DFT results

[one-shot HSE06 on r²SCAN+rVV10 orbitals and geometries] freestanding (100)-oriented tetragonal Hf₀.₅Zr₀.₅O₂ (P42/nmc) thin film with a thickness of 8 cation layers, 3.6 x 3.6 x 5.2 Å reference cell for hkl, interleaved Hf and Zr planes, top and bottom surfaces each with 3 HCl adsorbed per 37 Å² cell (remark: not checked against measurements; the bare film is only metastable; some molecules are loosely bound and turn easily; sensitive to the arrangement of H): change in ionisation energy from the bare film (from the bulk band edge, mean of both faces) = 1.27 eV